DFT results

compound & case & theory & remark & result & measured \\
\hline
In₂O₃ (amorphous) & O atom (bonded to 3 In; 3.07 Å from the defect) (the lower in coupling of 2 such) at an O vacancy holding one H (charge +1; as H on metal; the missing O was bonded to 4 In; nearest metals In at 1.9 Å, In at 2.2 Å, In at 2.3 Å, In at 2.5 Å and In at 3.7 Å) & HSE06 on r2SCAN geometries & such values missed their lab check; a learned potential made the glass & ¹⁷O C_Q 4.08 MHz & - \\
the gas-phase dissociative electron attachment e⁻ + Si(OH)(OtBu)3 → Si(OtBu)3⁻ + OH & - & B2GP-PLYP-D3(BJ)//ωB97X-D3(BJ) & not checked against measurements & thermochemical threshold at 0 K 4.68 eV & - \\
aqueous cleavage of the Si-O bond of Si(CH3)2-O in the ring Si(CH3)2O(SiH2O)2 (a cluster model of a low-k organosilicate) by HF & 3 further explicit waters, etchant at 1 mol/L, associative path & PBE0-D3(BJ)/SMD//B3LYP-D4 & this method missed its lab check; in ωB97M-V/SMD it lies below a neighboring minimum, so is no barrier from that side & ΔG_TS1 vs. isolated reactants (Si–F bond making plus 2 H transfers, T = 25 °C) 86.8 kJ mol⁻¹; Gibbs free energy of TS2 (Si–O bond cleavage with 2 H transfers) relative to the separated reactants at 25 °C 86.6 kJ mol⁻¹ & - \\
the aqueous oxidation of the Ge-H bond of GeH(GeH3)(OH)-H (a cluster model of germanium) by peracetic acid & 3 further explicit waters, etchant at 1 mol/L, one-step oxidation & ωB97M-V/SMD//B3LYP-D4 & this method missed its lab check; B3LYP-D4 and ωB97M-V disagree, so the saddle may be misplaced; probably too high, as this functional overestimates saddles with a long O-O bond; ωB97M-V's barriers for Ge and SiGe are far above those from measured etch rates & gas-phase electronic contribution to the activation free energy at 25 °C 70.5 kJ mol⁻¹; implicit solvation contribution to the free energy barrier at 25 °C 6.5 kJ mol⁻¹; ZPE part of the Gibbs barrier (25 °C) -2.2 kJ mol⁻¹; thermal enthalpy term ΔH‡_therm of the Gibbs energy of activation at 25 °C 1.4 kJ mol⁻¹; ΔG‡ − ΔH‡ at 25 °C (entropic term, −TΔS‡) 48.0 kJ mol⁻¹ & - \\
amorphous Ta2O5 & reaction Ta-O + H2 → Ta-H + H-O of one molecule with one Ta-O bond, at one 1.98 Å bond picked for a low transition state and for a low product, with the attacked Ta bonded to 5 O, and the leaving O to 2 Ta at an angle of 105° to the bond & r2SCAN+rVV10 & this method missed its lab check on reaction energies; a learned potential made the glass; other bonds change too; the search is unsure in glasses with a metal; reducing the cations instead may be far more favourable; the attacked bond doesn't fully break & free energy change of the reaction at 25 °C with every gaseous species at 1 bar 0.71 eV; free energy change of the reaction at 400 °C with every gaseous species at 1 bar 1.20 eV; free energy change of the reaction at 900 °C with every gaseous species at 1 bar 1.85 eV & - \\
Si₃₆N₂₂C₂₈H₅₄ model of a-SiCN:H at 39 at% H & reaction Si-N + HF → Si-F + H-N of one molecule with one Si-N bond, at one 1.72 Å bond picked as typical, with the attacked Si bonded to 3 N and 1 C, and the leaving N to 1 H and 2 Si at angles of 118° and 128° to the bond & r2SCAN+rVV10 & this method missed its lab check on reaction energies; the glass is a bond-switching model & energy of reaction from the separated gas molecule and glass, negative when energetically favored -0.47 eV & - \\
CsCl-type HgCa & - & DFT (r2SCAN) & - & cell length a 3.756 angstrom & a = 3.759 Å (CsCl type) \\
a-Al₂O₃/a-InGaZn₄O₇ stack & O atom (bonded to 1 H at 0.98 Å and 2 Al at 1.82 to 1.91 Å; bonded to the added H; 1.8 Å into the amorphous Al2O3 from the interface) at an O vacancy with added 2 H (charge +4; 1.6 Å into the amorphous Al2O3 from the interface) in a stack & r2SCAN ΔSCF on HSE06 geometries & atoms' shifts narrowly missed their lab check; one small model of the interface; includes a wider rearrangement of the stack; atoms move off their sites; the passivant doesn't stay bonded at the defect; includes this model's interface dipole & EB − ⟨EB⟩ for O 1s (average taken inside the amorphous InGaZn₄O₇ without the defect) 3.71 eV & - \\
gas-phase dissociation Ir(acac)(CO)2⁻ → Ir(CO)2⁻ + acac & acac: acetylacetonato & ωB97M-V//ωB97X-D3(BJ) & not checked against measurements & E_diss at 0 K 3.18 eV & - \\
Si(100)-(2×1), with one NH2 and one H on each dimer, and every NH2 on the same side of the row & reaction N-H* + SiH2Cl2 → N-SiH2Cl* + HCl (first ligand exchange), 1.18 nm² cell & HSE06-D3(BJ)//r2SCAN+rVV10 & r2SCAN+rVV10 missed its lab check on barriers; a barrierless path may exist; a lower path may exist; the saddle covers only part of the step & activation energy from an intermediate 0.24 eV; TS energy vs. separated reactants -0.30 eV; energetic span δE, max(Ej − Ei) with state j after state i, desorption included 0.55 eV & - \\
single gas-phase pair of neutral O and Na atoms & lowest electronic state found, relative to the separate atoms & scalar-relativistic PBE0 & not checked against measurements & E_int at R = 0.7 Å 75.71 eV; E_int at R = 0.8 Å 46.66 eV; E_int at R = 0.9 Å 30.57 eV; E_int at R = 1 Å 20.98 eV; E_int at R = 1.1 Å 14.22 eV; E_int at R = 1.2 Å 8.439 eV & - \\
the gas-phase dissociative electron attachment e⁻ + VS2 → VS⁻ + S & - & PBE0-D3(BJ)//ωB97X-D3(BJ) & not checked against measurements; a ground state's spin is unsure & thermochemical threshold at 0 K 2.65 eV & - \\